indium(III) phosphide (InP) (F-43m, #216), (100) facet, 20.7 Å slab, relaxed in the 1×1 cell, cut between atomic planes 1.48 Å apart, with P outermost on one side and In on the other, on the side cut with In outermost, for the P atom 1.32 Å below the outermost atom / DFT-r2SCAN (remark: the clean faces are a reconstruction, which may need heat to form; may depend on the slab's thickness) / outward displacement from the ideal bulk position 0.06 Å / lateral displacement relative to the bulk-terminated position 0.01 Å / QTAIM atomic charge -0.97 e / shortest P-In interatomic distance 2.582 Å / atomic magnetic moment 0.06 μ_B
titanium (Ti) (P6<sub>3</sub>/mmc, #194), (11-20) facet, 16.1 Å slab, relaxed in the 1×1 cell, cut between atomic planes 1.47 Å apart, for the outermost Ti atom / DFT-r2SCAN (remark: a lower magnetic state may have been missed; in r2SCAN the structure is unstable, or nearly so, even before it's strained; r2SCAN probably overstates the clean faces' magnetism) / outward displacement from the ideal bulk position -0.13 Å / lateral displacement relative to the bulk-terminated position 0.18 Å / nearest-neighbour Ti-Ti distance 2.707 Å
AlTi<sub>2</sub>C (10-10) (P6<sub>3</sub>/mmc, #194), MAX-phase structure, 15.9 Å slab, relaxed in the 1×1 cell, a corrugated cut whose sides interlock by 0.88 Å, with Al outermost on both sides, for the Ti atom 2.25 Å below the outermost atom / DFT-r2SCAN (remark: r2SCAN probably overstates the clean faces' magnetism) / outward displacement from the ideal bulk position -0.02 Å / lateral displacement relative to the bulk-terminated position 0.00 Å / QTAIM atomic charge 1.48 e / shortest Ti-C interatomic distance 2.084 Å
platinum (Pt) (Fm-3m, #225), single B-step kink (close-packed step, triangular microfacet) on (111), unreconstructed, from the vicinal (17 19 9) surface with kinks 12.5 Å apart and terraces 8.0 Å wide, for the Pt atom with 10 neighbours within 3.32 Å / DFT-PBEsol / atomic shift from the bulk-truncated position perpendicular to the vicinal plane (positive toward the vacuum) 0.17 Å
boron nitride (BN) (F-43m, #216), (100) facet, 18.0 Å slab, relaxed in the 1×1 cell, cut between atomic planes 0.90 Å apart, with B outermost on one side and N on the other, on the side cut with N outermost, for the N atom 1.72 Å below the outermost atom / DFT-r2SCAN (remark: may depend on the slab's thickness) / outward displacement from the ideal bulk position -0.02 Å / lateral displacement relative to the bulk-terminated position 0.01 Å / QTAIM atomic charge -2.13 e / shortest N-B interatomic distance 1.549 Å / atomic magnetic moment 0.04 μ_B
titanium diboride (TiB<sub>2</sub>) (P6/mmm, #191), (11-20) facet, AlB2-type structure, 16.6 Å slab, relaxed in the 1×1 cell, cut between atomic planes 1.51 Å apart, with Ti and B outermost on both sides, for the outermost Ti atom / DFT-r2SCAN / outward displacement from the ideal bulk position 0.01 Å / lateral displacement relative to the bulk-terminated position 0.00 Å / QTAIM atomic charge 1.49 e / shortest Ti-B interatomic distance 2.366 Å
BeO (P63mc), (0001) surface, wurtzite structure, 21.9 Å slab, relaxed in the 1×1 cell, cut between atomic planes 1.65 Å apart, with Be outermost on one side and O on the other, on the side cut with Be outermost, for the Be atom 2.20 Å below the outermost atom / DFT-r2SCAN (remark: may depend on the slab's thickness) / outward displacement from the ideal bulk position 0.00 Å / lateral displacement relative to the bulk-terminated position 0.00 Å / QTAIM atomic charge 1.73 e / shortest Be-O interatomic distance 1.628 Å / atomic magnetic moment 0.00 μ_B
FePt (P4/mmm), (001) surface, L10 structure, 18.6 Å slab, relaxed in the 1×1 cell, cut between atomic planes 1.86 Å apart, with Fe outermost on one side and Pt on the other, on the side cut with Pt outermost, for the Fe atom 1.75 Å below the outermost atom / DFT-PBEsol / outward displacement from the ideal bulk position 0.01 Å / lateral displacement relative to the bulk-terminated position 0.00 Å / QTAIM atomic charge 0.70 e / shortest Fe-Pt interatomic distance 2.584 Å / atomic magnetic moment 2.91 μ_B